Computed values

We ran ωB97M-V/SMD//B3LYP-D4 on the aqueous GeF$_3$-SnH$_3$ + HF$_2$⁻ reaction (Ge–Sn cleavage, GeSn cluster model) (3 further explicit waters, etchant at 1 mol/L, associative path) (remark: this method missed its lab check) and found that its electronic energy of the reactant complex relative to the separated reactants is -32.8 kJ/mol, its electronic energy of the first transition state relative to the separated reactants (Ge-F forms and H transfer) is -31.7 kJ/mol, its electronic energy of the first intermediate relative to the separated reactants (adduct) is -60.4 kJ/mol, its electronic energy of the second transition state relative to the separated reactants (Ge-F forms and H transfer) is -35.1 kJ/mol, its electronic energy of the second intermediate relative to the separated reactants (adduct) is -53.8 kJ/mol and its electronic energy of the third transition state relative to the separated reactants (Ge-Sn breaks) is 44.5 kJ/mol.
We ran ωB97M-V/SMD//B3LYP-D4 on aqueous-phase Si–N bond cleavage by H2O, aided by F⁻, in the SiN_x model cluster Si(NH$_2$)$_3$-NH$_2$ (3 further explicit waters, etchant at 1 mol/L, associative path) (remark: this method missed its lab check) and found that its electronic energy of the reactant complex relative to the separated reactants is -44.9 kJ/mol, its electronic energy of the first transition state relative to the separated reactants (Si-O forms) is 24.9 kJ/mol, its electronic energy of the intermediate relative to the separated reactants (adduct) is -66.4 kJ/mol, its electronic energy of the second transition state relative to the separated reactants (Si-N breaks) is -49.5 kJ/mol and its electronic energy of the product complex relative to the separated reactants is -84.0 kJ/mol.
We ran ωB97M-V/SMD//B3LYP-D4 on the Si–O bond-breaking reaction of the SiO$_2$ model cluster Si(OH)$_3$-OSiH$_3$ with HF and AcOH in water (3 further explicit waters, etchant at 1 mol/L, its parts already together, associative path) (remark: this method missed its lab check) and found that its electronic energy of the reactant complex relative to the separated reactants is -44.9 kJ/mol, its electronic energy of the first transition state relative to the separated reactants (Si-F forms) is -24.0 kJ/mol, its electronic energy of the first intermediate relative to the separated reactants (adduct) is -41.9 kJ/mol, its electronic energy of the second transition state relative to the separated reactants (H transfer) is -40.2 kJ/mol, its electronic energy of the third transition state relative to the separated reactants (2 H transfers) is -17.0 kJ/mol and its electronic energy of the third intermediate relative to the separated reactants (adduct) is -38.7 kJ/mol.
We ran ωB97M-V/SMD//B3LYP-D4 on Si–O bond cleavage in Si(OSiH$_3$)F$_2$-OSiH$_3$ (a cluster model of SiO$_2$) by HCl in aqueous solution (3 further explicit waters, etchant at 1 mol/L, its parts already together, associative path) (remark: this method missed its lab check) and found that its electronic energy of the reactant complex relative to the separated reactants is -36.8 kJ/mol, its electronic energy of the first transition state relative to the separated reactants (Si-O forms) is -5.3 kJ/mol, its electronic energy of the first intermediate relative to the separated reactants (adduct) is -16.5 kJ/mol, its electronic energy of the second transition state relative to the separated reactants (Si-Cl forms and H transfer) is 26.6 kJ/mol, its electronic energy of the second intermediate relative to the separated reactants (adduct) is 3.0 kJ/mol and its electronic energy of the third transition state relative to the separated reactants (Si-O breaks) is 24.0 kJ/mol.
When the aqueous B(OH)F-OSi(OH)$_3$ + H2O reaction (B-O cleavage, borosilicate glass cluster model) (3 further explicit waters, in pure water, associative path) is calculated with ωB97M-V/SMD//B3LYP-D4 (remark: this method missed its lab check), the electronic energy of the reactant complex relative to the separated reactants is -45.0 kJ/mol, the electronic energy of the first transition state relative to the separated reactants (B-O forms) is -39.1 kJ/mol, the electronic energy of the first intermediate relative to the separated reactants (adduct) is -60.7 kJ/mol, the electronic energy of the second transition state relative to the separated reactants (H transfer) is -49.3 kJ/mol, the electronic energy of the second intermediate relative to the separated reactants (adduct) is -50.3 kJ/mol and the electronic energy of the third transition state relative to the separated reactants (H transfer) is -30.4 kJ/mol.
We ran ωB97M-V/SMD//B3LYP-D4 on silicon–hydrogen bond cleavage by the OH⁻ ion in water for silicon modeled as a SiH$_2$(SiH$_3$)-H cluster (3 further explicit waters, etchant at 1 mol/L, associative path) (remark: this method missed its lab check) and found that its electronic energy of the reactant complex relative to the separated reactants is -16.4 kJ/mol, its electronic energy of the first transition state relative to the separated reactants (Si-O forms) is -16.1 kJ/mol, its electronic energy of the first intermediate relative to the separated reactants (adduct) is -28.8 kJ/mol, its electronic energy of the second transition state relative to the separated reactants (Si-H breaks) is 7.6 kJ/mol, its electronic energy of the second intermediate relative to the separated reactants (with the bond broken and a new group on the center) is 1.7 kJ/mol and its electronic energy of the third transition state relative to the separated reactants (H transfer) is 4.7 kJ/mol.
We ran ωB97M-V/SMD//B3LYP-D4 on the aqueous cleavage of the Si-N bond of Si(OH)3-N(SiH3)2 (a cluster model of silicon nitride) by water (helped by NH4⁺) (3 further explicit waters, etchant at 1 mol/L, associative path) (remark: this method missed its lab check) and found that its electronic energy of the reactant complex relative to the separated reactants is -52.5 kJ/mol, its electronic energy of the first transition state relative to the separated reactants (Si-O forms and H transfer) is 33.2 kJ/mol, its electronic energy of the intermediate relative to the separated reactants (adduct) is 24.8 kJ/mol, its electronic energy of the second transition state relative to the separated reactants (Si-N breaks and 2 H transfers) is 27.4 kJ/mol and its electronic energy of the product complex relative to the separated reactants is -63.9 kJ/mol.
When the aqueous cleavage of the Ge-O bond of GeH2(SiH3)-OH (a cluster model of SiGe) by OH⁻ (3 further explicit waters, etchant at 1 mol/L, associative path) is calculated with ωB97M-V/SMD//B3LYP-D4 (remark: this method missed its lab check), the electronic energy of the reactant complex relative to the separated reactants is -44.5 kJ/mol, the electronic energy of the first transition state relative to the separated reactants (Ge-O forms and H transfer) is -19.9 kJ/mol, the electronic energy of the intermediate relative to the separated reactants (adduct) is -38.7 kJ/mol, the electronic energy of the second transition state relative to the separated reactants (Ge-O breaks and H transfer) is -19.2 kJ/mol and the electronic energy of the product complex relative to the separated reactants is -43.9 kJ/mol.
We ran ωB97M-V/SMD//B3LYP-D4 on the aqueous cleavage of the Sn-O bond of Sn(CH3)(OH)2-OSn(OH)2CH3 (a cluster model of a tin-oxo resist) by water (3 further explicit waters, in pure water, hydrolysis) (remark: this method missed its lab check; includes the metal's uptake of water; the metal may hold too few waters; forms with a further bridge, which can be much lower, were left out) and found that its electronic energy of the reactant complex relative to the separated reactants is -55.1 kJ/mol, its electronic energy of the transition state relative to the separated reactants (Sn-O breaks) is -39.0 kJ/mol and its electronic energy of the product complex relative to the separated reactants is -48.0 kJ/mol.
We ran ωB97M-V/SMD//B3LYP-D4 on aqueous-phase Si–H bond breaking induced by F⁻ in the SiH(SiH$_3$)$_2$–H cluster representing Si (4 further explicit waters, etchant at 1 mol/L, associative path) (remark: this method missed its lab check) and found that its electronic energy of the reactant complex relative to the separated reactants is -22.4 kJ/mol, its electronic energy of the first transition state relative to the separated reactants (Si-F forms) is 9.3 kJ/mol, its electronic energy of the intermediate relative to the separated reactants (adduct) is -9.4 kJ/mol, its electronic energy of the second transition state relative to the separated reactants (Si-H breaks and H transfer) is 60.2 kJ/mol and its electronic energy of the product complex relative to the separated reactants is -46.8 kJ/mol.
We ran ωB97M-V/SMD//B3LYP-D4 on the aqueous cleavage of the Zn-O bond of Zn(OH)(H2O)2-OGa(OH)2(H2O) (a cluster model of an oxide of In, Ga, Zn or Sn, such as IGZO or ITO) by HF with H3O⁺ (3 further explicit waters, etchant at 1 mol/L, its parts already together, a path on which the metal first binds the new group) (remark: this method missed its lab check; includes the metal's uptake of water; the metal may hold too few waters; forms with a further bridge, which can be much lower, were left out) and found that its electronic energy of the reactant complex relative to the separated reactants is -157.5 kJ/mol, its electronic energy of the first transition state relative to the separated reactants (Zn-F forms) is -138.2 kJ/mol, its electronic energy of the intermediate relative to the separated reactants (with the bond whole and a new group other than water on the metal) is -158.0 kJ/mol, its electronic energy of the second transition state relative to the separated reactants (Zn-O breaks) is -138.8 kJ/mol and its electronic energy of the product complex relative to the separated reactants is -149.3 kJ/mol.
When the aqueous cleavage of the Si-N bond of Si(OH)3-NHSiH3 (a cluster model of silicon nitride) by water (helped by HF) (3 further explicit waters, etchant at 1 mol/L, associative path) is calculated with ωB97M-V/SMD//B3LYP-D4 (remark: this method missed its lab check), the electronic energy of the reactant complex relative to the separated reactants is -43.0 kJ/mol, the electronic energy of the first transition state relative to the separated reactants (Si-O forms) is -26.9 kJ/mol, the electronic energy of the intermediate relative to the separated reactants (adduct) is -50.2 kJ/mol, the electronic energy of the second transition state relative to the separated reactants (Si-N breaks and H transfer) is -35.1 kJ/mol and the electronic energy of the product complex relative to the separated reactants is -97.9 kJ/mol.
We ran ωB97M-V/SMD//B3LYP-D4 on the reaction in which aqueous H$_2$O$_2$ retains its O–O bond while splitting the Ge–N bond of a Ge(OH)$_3$-NH$_2$ cluster mimicking an oxidized germanium nitride surface (3 further explicit waters, etchant at 1 mol/L, associative path) (remark: this method missed its lab check) and found that its electronic energy of the reactant complex relative to the separated reactants is -48.9 kJ/mol, its electronic energy of the first transition state relative to the separated reactants (Ge-O forms and 2 H transfers) is -10.7 kJ/mol, its electronic energy of the first intermediate relative to the separated reactants (adduct) is -86.3 kJ/mol, its electronic energy of the second transition state relative to the separated reactants (Ge-O forms) is -47.3 kJ/mol, its electronic energy of the second intermediate relative to the separated reactants (adduct) is -55.5 kJ/mol and its electronic energy of the third transition state relative to the separated reactants (3 H transfers) is -23.6 kJ/mol.
When the aqueous cleavage of the Si-N bond of Si(NH2)2F-NHSiH3 (a cluster model of silicon nitride) by NH2OH (by its O) (3 further explicit waters, etchant at 1 mol/L, associative path) is calculated with ωB97M-V/SMD//B3LYP-D4 (remark: this method missed its lab check), the electronic energy of the reactant complex relative to the separated reactants is -39.2 kJ/mol, the electronic energy of the first transition state relative to the separated reactants (Si-O forms) is -22.3 kJ/mol, the electronic energy of the first intermediate relative to the separated reactants (adduct) is -42.5 kJ/mol, the electronic energy of the second transition state relative to the separated reactants (H transfer) is -30.9 kJ/mol, the electronic energy of the second intermediate relative to the separated reactants (adduct) is -38.5 kJ/mol and the electronic energy of the third transition state relative to the separated reactants (H transfer) is -36.4 kJ/mol.
We ran ωB97M-V/SMD//B3LYP-D4 on Si-Si bond breaking in SiH$_2$(OH)-Si(GeH$_3$)$_3$ (cluster model of SiGe, etchant: HF, solvent: water) (3 further explicit waters, etchant at 1 mol/L, associative path) (remark: this method missed its lab check) and found that its electronic energy of the reactant complex relative to the separated reactants is -37.0 kJ/mol, its electronic energy of the first transition state relative to the separated reactants (Si-F forms and 2 H transfers) is -10.4 kJ/mol, its electronic energy of the first intermediate relative to the separated reactants (adduct) is -17.1 kJ/mol, its electronic energy of the second transition state relative to the separated reactants (Si-Si breaks) is -2.0 kJ/mol, its electronic energy of the second intermediate relative to the separated reactants (with the bond broken and a new group on the center) is -10.6 kJ/mol and its electronic energy of the third transition state relative to the separated reactants (2 H transfers) is 3.3 kJ/mol.
We ran ωB97M-V/SMD//B3LYP-D4 on the aqueous cleavage of the Si-N bond of SiF-NH at a corner of the cage Si4(NH)6, whose other corners bear H (a cluster model of silicon nitride) by acid hydrolysis with H3O⁺ (3 further explicit waters, etchant at 1 mol/L, associative path) (remark: this method missed its lab check) and found that its electronic energy of the reactant complex relative to the separated reactants is -62.2 kJ/mol, its electronic energy of the first transition state relative to the separated reactants (Si-O forms) is -62.0 kJ/mol, its electronic energy of the intermediate relative to the separated reactants (adduct) is -88.2 kJ/mol, its electronic energy of the second transition state relative to the separated reactants (Si-N breaks and 3 H transfers) is -76.6 kJ/mol and its electronic energy of the product complex relative to the separated reactants is -195.1 kJ/mol.